Simulation summary

1. AlN (No. 186), cleavage through a sheet of Si on Al sites in the (10-10) plane, wurtzite-type, 1 Si per 4 planar primitive cells (1.62 at./nm²), electrically neutral cell, fracture through the 1.79 Å gap between atomic planes, Al and N in the outermost layer of each face: HSE06 on r²SCAN geometries (remark: not checked against measurements; may depend on the slab's thickness) change in the relaxed work of separation per Si atom (its segregation energy from the crystal to the new surface, negative if it embrittles) -2.82 eV, relative change in the relaxed work of separation (from the pure crystal's) -15.6 %, relaxed work of separation (both faces together) 3.94 J/m²